Na$_4$Al$_3$GaP$_4$H$_4$ (No. 8) by r2SCAN => hole eff. mass (directional harmonic avg.) 0.825 mₑ, formation energy referenced to the P63mc phases of NaAlPH and NaGaPH 0.820 meV/atom